First-principles data

hybrid DFT (HSE06) gives V2W2CN3 (Fmm2) an average DOS within approximately ±0.4 eV of the Fermi level of 0.212 states/eV per atom.